According to LDA, AlAsSe (P21/m) has an electron band mass of 0.27 m0.
At the r²SCAN+D3(BJ) level, C6H8N8O8 (C2/m) (at p = 3 GPa) shows an electron band mass of 1.36 m0.
At the GGA-PBEsol level, HfIn2Br2I4 (C2/m) (remark: doubtful) shows an electron band mass of 0.91 m0.
According to rev-vdW-DF2, Hf2BaSrO6 (P4/mmm) has an electron band mass of 0.48 m0.
According to r²SCAN, TiK2Br4I2 (C2/m) (remark: doubtful) has an electron band mass of 2.08 m0.
At the LAK level, rhombohedral PbCsF3 shows an electron band mass of 0.90 m0.
According to r²SCAN+D4, Al7PAs2Sb4 (R3m) (at p = 2 GPa) (remark: doubtful) has an electron band mass of 0.20 m0.
At the r²SCAN+D3(BJ) level, C18H14O2Se2 (P-1) (remark: doubtful) shows an electron band mass of 1.17 m0.